First-principles data

strontium indium phosphide SrInP in #156 | LDA | m_e*: 0.24 mₑ